Compound & Symmetry & Case & Method & Remark & Formation energy [eV] & experiment \\
\hline
BaAl2 & Fd-3m & neutral C interstitial, 24-atom cell, Al-rich & PET-OMAD-S (machine-learned potential) & - & 1.06 & - \\
orthorhombic ordered Zr$_{0.5}$Ti$_{0.5}$H & Pmmm & neutral zirconium vacancy, 32-atom cell, chemical potentials of the pure elements & PBEsol & - & 2.46 & - \\
monoclinic ordered In$_{0.25}$Ga$_{0.25}$Al$_{0.5}$N & Pm & neutral nitrogen vacancy (next to 3 Al and 1 Ga), 32-atom cell, chemical potentials of the pure elements & LDA & doubtful: it includes the strain energy of another functional's geometry & 5.69 & - \\
trigonal GaAlNAs & P3m1 & neutral hydrogen interstitial, 36-atom cell, chemical potentials of the pure elements & PBE & - & -0.04 & - \\
Fe & I4/mmm & neutral Fe vacancy, 32-atom cell, from the pure elements & PBE & - & 2.06 & Fe (Im-3m): vacancy formation energy = 154 kJ/mol \\
tetragonal ordered Hf$_{0.25}$Zr$_{0.25}$Ti$_{0.5}$O$_{2}$ & I$\bar{4}$ & neutral oxygen vacancy (site 2 of 2), 24-atom cell, chemical potentials of the pure elements & WC & doubtful: it includes the strain energy of another functional's geometry & 5.84 & - \\
In4GaP3As2 & Cm & neutral In vacancy (next to 3 As and 1 P), 30-atom cell, from the pure elements & PBE+D4 & doubtful: it includes the strain energy of another functional's geometry & 3.53 & - \\
Se & P3121 & neutral Li interstitial, 27-atom cell, from the pure elements & LDA & - & -0.60 & - \\
trigonal sodium disulfide (NaS) & P31m & neutral hydrogen interstitial, 36-atom supercell, S-rich conditions & vdW-DF-cx & doubtful: it includes the strain energy of another functional's geometry & 0.46 & - \\
InAlN2 & I-42d & neutral N vacancy, 32-atom cell, from the pure elements & LDA & doubtful: it includes the strain energy of another functional's geometry & 3.65 & - \\
C15 HfZn$_{2}$ & - & neutral hafnium vacancy, 24-atom supercell, Zn-rich conditions & revTPSS & doubtful: it includes the strain energy of another functional's geometry & 1.35 & - \\
rhombohedral ScInAl$_{2}$O$_{6}$ & R3 & neutral indium vacancy, 40-atom cell, chemical potentials of the pure elements & PBE & doubtful: it includes the strain energy of another functional's geometry & 6.83 & - \\
Co & Fm-3m & neutral Co interstitial, 27-atom cell, from the pure elements & r2SCAN & - & 5.32 & - \\
trigonal ordered CuS$_{0.5}$Se$_{0.5}$ & P3m1 & neutral sulfur vacancy (site 2 of 3), 36-atom cell, chemical potentials of the pure elements & PET-OMat-S (machine-learned potential) & - & 1.21 & - \\
zinc-blende InAs & F-43m & neutral As vacancy, 32-atom cell, As-rich & r2SCAN & doubtful: it includes the strain energy of another functional's geometry & 3.31 & - \\
tetragonal ZrSi$_{5}$N$_{8}$ & I$\bar{4}$ & neutral nitrogen vacancy (next to 3 Si), 28-atom cell, chemical potentials of the pure elements & vdW-DF-cx & doubtful: it includes the strain energy of another functional's geometry & 5.16 & - \\
hexagonal rhenium diboride & P6$_{3}$/mmc & neutral oxygen interstitial, 54-atom supercell, Re-rich conditions & AM05 & doubtful: it includes the strain energy of another functional's geometry & 2.62 & - \\
trigonal ordered Mg$_{0.5}$Cd$_{0.5}$Te & P3m1 & neutral tellurium vacancy (next to 3 Cd and 1 Mg), 36-atom cell, chemical potentials of the pure elements & LAK & doubtful: it includes the strain energy of another functional's geometry & 2.53 & - \\
trigonal SnBi$_{4}$Te$_{7}$ & P$\bar{3}$m1 & neutral antisite bismuth on the tellurium sublattice (site 1 of 4), 36-atom cell, chemical potentials of the pure elements & optB88-vdW & doubtful: it includes the strain energy of another functional's geometry & 1.30 & - \\
rhombohedral ordered ScGa$_{0.5}$Al$_{0.5}$S$_{3}$ & R3 & neutral sulfur vacancy (site 2 of 2), 30-atom cell, chemical potentials of the pure elements & PBEsol & - & 2.30 & - \\
trigonal In$_{4}$Al$_{2}$PSb$_{5}$ & P3m1 & neutral aluminum vacancy (next to 3 P and 1 Sb), 36-atom cell, chemical potentials of the pure elements & PBE+D3(BJ) & doubtful: it includes the strain energy of another functional's geometry & 1.63 & - \\
SiGe5N8 & Pm & neutral Ge vacancy (site 1 of 5), 28-atom cell, from the pure elements & PBE+D3 & doubtful: it includes the strain energy of another functional's geometry & 8.00 & - \\
tetragonal TiTaNbC$_{3}$ & I4mm & neutral carbon vacancy (next to 1 Nb, 4 Ta and 1 Ti), 30-atom cell, chemical potentials of the pure elements & r2SCAN & - & 0.66 & - \\
reidite (zirconium silicate) & I4$_{1}$/a & neutral oxygen vacancy, 24-atom cell, chemical potentials of the pure elements & SevenNet-l3i5+D3(BJ) (machine-learned potential) & - & 5.97 & - \\